Calculated properties

Task: estimate the MEAM (force field) result for the (11-20) surface of MnFe2Co (P-6m2) (4.9 Å film).
Answer: surface formation energy 2.42 J/m^2

Q: What does DFT (PBEsol) give for SrZnO2 (P3121)?
A: The hole effective mass m_h* harmonically averaged over directions is 2.769 m0, the G_H is 30.51 GPa, the Young's modulus E in the Hill approximation is 83.13 GPa, the stiffness matrix element C11 is 148.5 GPa and the stiffness matrix element C12 is 94.51 GPa.

Q: What does DFT (r2SCAN) give for CaBe2Ge2-type Co₂ThP₂?
A: The a-axis lattice constant is 4.029 Å and the c-axis length is 9.040 Å.

Task: estimate the DFT (PBEsol) result for copper molybdate-III (P1̄) (remark: not the ground state).
Answer: spin polarization ratio near the Fermi energy -15.22 % and largest single-site spin moment (m_max) 0.539 μ_B

Task: estimate the SevenNet-l3i5 (machine-learned potential) result for the (010) surface of BaSr5O6 (C2/m) (5.5 Å film).
Answer: surface formation energy 1.34 J/m^2

Q: What does HSE12s give for an AlCs₆Sb₃(010) slab (P2₁/m) (12.9 Å thick)?
A: The computed band-gap energy is 0.63 eV.

Task: estimate the hybrid DFT (HSE06) result for the (0001) facet of sodium manganese trichloride (NaMnCl₃) (R3̄) (12.3 Å thick).
Answer: ionisation energy 8.07 eV

Q: What does N12 give for a neutral copper-on-tin antisite (Cu_Sn) in SnCu₇ (Fm3̄m) (32-atom supercell, Sn-rich conditions) (remark: doubtful: it includes the strain energy of another functional's geometry)?
A: The energy of formation is 0.20 eV.